Simulation summary

the gas-phase ion-pair formation e⁻ + W(CO)4(NH3) → W(CO)4⁻ + NH3⁺ + e⁻; B2GP-PLYP-D3(BJ)//ωB97X-D3(BJ) (remark: not checked against measurements); 0 K thermochemical limit for the reaction 9.68 eV
OH-terminated amorphous SiO₂ (4.1 OH nm⁻²), reaction O-H* + Ru(EtCp)2 → O-Ru(EtCp)* + EtCpH (Ru(EtCp)2 = bis(ethylcyclopentadienyl)ruthenium) at a full inhibitor layer of hexamethyldisilazane (bound by SiMe3(NHSiMe3) + H* → SiC3H9* + SiC3H11N; 2.8 per nm²), 1.45 nm² surface unit cell, gas-phase pressure of 10 Pa; transition-state theory on optB88-vdW//r2SCAN+rVV10 (remark: not checked against measurements; from a constrained structure, not a true saddle; one patch of a glass that a learned potential made; the final products' energy is unknown; the slab has a lower form; with estimated vibrations); log10 of net reaction events per site per second at 150 °C, disregarding competing reactions -58.8; log10 of net reaction events per site per second at 250 °C, disregarding competing reactions -48.2; log10 of net reaction events per site per second at 350 °C, disregarding competing reactions -41.0